Cs4BiNbI12 (R-3m) was studied in PET-OMat-S (machine-learned potential), where its formation energy per atom equals -1.10 eV/atom.

SnSi5C6 (P3m1) was studied in PET-OMat-S (machine-learned potential), where its atomic volume equals 11.4 Å³/atom.

CdZn3S3Se (Pm) (+1% isotropic strain within the (001) plane) was studied in DFT-PBEsol, where its atomic volume equals 21.6 Å³/atom.

Cu6AlGa (Pmm2) was studied in r²SCAN+D3(BJ), where its mean density of states in a window of roughly ±0.2 eV centred on E_F equals 0.296 states/eV per atom.